{"compound": "WReSeS3", "system": "sheet", "method": "optB88-vdW", "remark": "doubtful: the cell and its end members may not have kept one structure", "E_mix (reference: WReS₄ and WReSe₄ sheets of the same type) [meV/atom]": -9.393}